Computed values

- BaSrLa$_2$Se$_6$ in #8: DFT (r2SCAN) mean distance between the lanthanum site and the 6 closest atoms 2.996 angstrom
- La$_4$Se$_5$S in #6: hybrid DFT (HSE06) mean distance between the lanthanum site and the 6 closest atoms 3.034 angstrom
- AuLaO$_2$ in #11: DFT-PBEsol mean distance between the lanthanum site and the 6 closest atoms 2.421 angstrom
- La$_2$S$_3$ in #15: DFT (r2SCAN) mean distance between the lanthanum site and the 6 closest atoms 2.911 angstrom